Computed values

Crystal, Space group, System, Functional, Remark, Result
Al2 N1 Sn1, No. 194, on the lattice of Sc2SnN, SG4, -, density of states N(E) averaged over approximately E_F ± 0.2 eV 0.489 states/eV per atom
Ga6 P1 Sb5, No. 47, on the lattice of In6PSb5, SCAN+rVV10, "doubtful: the cells may differ in a second way, such as a distortion that only some of them made, so their differences needn't come from the stated change", density of states N(E) averaged over approximately E_F ± 0.4 eV 0.447 states/eV per atom
B4 Ga1 N3 P2, No. 160, -, DFT (r2SCAN), -, formation energy from the elements -0.41 eV per atom
Ag1 Co1 Cu1 Sn1, No. 47, +1.5% shear strain between [010] and [100], SG4, without LO-TO splitting, maximum zone-center phonon frequency (no LO-TO splitting) 222 1/cm